Simulation summary

compound & space group & case & functional & remark & result \\
\hline
Be1 Te2 Zn1 & Pna2$_{1}$, No. 33 & point defect H$_{i}$ & r2SCAN+rVV10 & - & interstitial hydrogen binding energy -1.94 eV; effective volume of one added hydrogen atom 3.7 Å^3; Δμ$_{tot}$ of the cell upon incorporation of a single H atom 0.00 μB \\
C27 Sc6 V26 & Pm$\bar{3}$m, No. 221 & point defect H$_{i}$ & r2SCAN & - & interstitial hydrogen binding energy 1.37 eV; effective volume of one added hydrogen atom -0.9 Å^3; Δμ$_{tot}$ of the cell upon incorporation of a single H atom -0.01 μB \\
In3 Pd2 & P$\bar{3}$m1, No. 164 & point defect H$_{i}$ & r2SCAN & - & interstitial hydrogen binding energy -0.72 eV; effective volume of one added hydrogen atom 4.2 Å^3; Δμ$_{tot}$ of the cell upon incorporation of a single H atom 0.00 μB \\
MgCd3Te4 & I-42m & interstitial H & r2SCAN & may include the filling of a band & interstitial hydrogen binding energy -1.96 eV \\